| formula | theory | remark | result |
|---|---|---|---|
| indium antimonide (110) (F4̄3m) covered by zinc tin antimonide (110) (I4̄2d) | r²SCAN+rVV10 | - | work of separation W_sep 1.17 J/m^2; min. cross-interface atomic distance 2.62 Å; interfacial dipole 0.16 eV |
| BiNi–a-HfO₂ interface | r2SCAN meta-GGA | a learned potential made the glass | vacuum work function of the separated metal slab 4.025 eV; unrelaxed work of adhesion 0.175 J/m^2 |
| monolayer tungsten diselenide–a-ScO₀.₉₁N₀.₃₉ interface | dielectric-dependent PBE0 | a learned potential made the glass; this method failed its lab check | calculated E_g,ins 3.968 eV |
| dinickel silicide/InGaP₂(110) contact | r2SCAN meta-GGA | - | areal energy density of the interface 1.23 J/m^2 |